ZrFe4In (F-43m) was studied in r2SCAN meta-GGA, where its total magnetic moment per atom equals 1.46 μB per atom.

CaNi₃Sr (P3m1, No. 156) was studied in r2SCAN+rVV10, where its total magnetic moment per atom equals 0.12 μB per atom.